First-principles data

We ran r2SCAN+rVV10 on the (0001) surface of 1T-TiS2 (space group P-3m1) (ending in S over Ti) and found that its surface formation energy is 0.2 J/m².
When orthorhombic Sr4Ti4O11 (space group Amm2) is calculated with r2SCAN, the E_f is -3.3 eV per atom.
When interstitial Mg in ilmenite-type MgGeO3 (space group R-3) is calculated with r2SCAN with HSE06 band edges, the number of unpaired electrons in the +2 charge state is 0.00, the number of unpaired electrons in the +1 charge state is 1 and the number of unpaired electrons in the 0 charge state is 0.00.
When a bismuth self-interstitial in monoclinic YBiO4 (space group P2/c) (reservoirs: phases into which the host would decompose) is calculated with r2SCAN with HSE06 band edges (remark: further charges may be stable), the defect formation enthalpy with the Fermi energy at midgap is 2.32 eV.
We ran r2SCAN+rVV10 with HSE06 band edges on a nickel atom occupying a zinc lattice site in zinc blende ZnTe (in the growth limit that most favours this defect) and found that its formation energy at the VBM for charge state +2 is 1.55 eV, its formation energy at the VBM for charge state +1 is 0.86 eV, its formation energy at the VBM for charge state 0 is 0.63 eV, its formation energy at the VBM for charge state -1 is 1.76 eV and its formation energy at the VBM for charge state -2 is 3.93 eV.
We ran r2SCAN on a (001) slab of orthorhombic Li5NBr2 (space group Immm) (top layer Br, then 2 Li) and found that its surface formation energy is 0.2 J/m².
We ran HSE06 on bismuth on the hafnium site in monoclinic Bi6HfO8(PO4)2 (space group C2) and found that its (3−/1−) transition level above the valence band is 4.01 eV and its (3−/1−) transition level below the conduction band is 0.10 eV.
We ran r2SCAN on a (001) slab of orthorhombic Ti3SiC (space group Cmcm) (top layer TiSi, then Ti) and found that its work function φ is 4.1 eV.